Computed values

Task: estimate the HSE06 result for a Hg dopant on an Al site in w-aluminium nitride (charge +1, spin 1, about Cs symmetry, nucleus: Al with 4 N at 1.88 to 1.90 Å, 1.9 Å from the atom with the most spin, mean of 2 alike) (remark: the isotropic part lacks core polarization).
Answer: isotropic ²⁷Al HFCC -9.97 MHz and b(²⁷Al) = (A∥ − A_iso)/2 0.37 MHz

Q: What does r²SCAN on HSE06 geometries give for a Ca dopant on an Al site next to a N dopant on an O site in alpha-aluminum(III) oxide (charge +1, spin 1/2, about C1 symmetry, nucleus: Al with 6 O at 1.83 to 2.01 Å, 2.63 Å from the atom with the most spin) (remark: this charge is never the stable one; the isotropic part lacks core polarization)?
A: The isotropic ²⁷Al HFCC is 17.0 MHz and the b(²⁷Al) = (A∥ − A_iso)/2 is 1.72 MHz.